Simulation summary

| crystal | space group | case | functional | remark | E − E(FM start) [meV per Ni atom] |
|---|---|---|---|---|---|
| L12 InNi3 | - | spin polarisation off | WC | doubtful: it includes the strain energy of another functional's geometry | 4.05 |
| NiSn2F6 | P-3 | spin polarisation off | rVV10 | - | 1243 |
| ZnNiPt2 | I4/mmm | spins antiparallel between neighbouring (110) planes | HSE06 hybrid DFT | doubtful: it includes the strain energy of another functional's geometry | 59.86 |
| ZnAuPtNi | P4/mmm | spin polarisation off | PBEsol+SOC | doubtful: it includes the strain energy of another functional's geometry | -4.03 |